Calculated properties

zinc-blende gallium monoarsenide, platinum dopant on a gallium site (Pt_Ga), charge -2, spin 1/2, about Cs symmetry, nucleus: As with 3 Ga at 2.40 to 2.43 Å and 1 Pt at 2.41 Å, 2.41 Å from the atom with the most spin, mean of 2 alike
functional: PBEsol on HSE06 geometries
C_Q(⁷⁵As): -59.1 MHz
spin density integrated over the atom's Voronoi cell: 0.047 electrons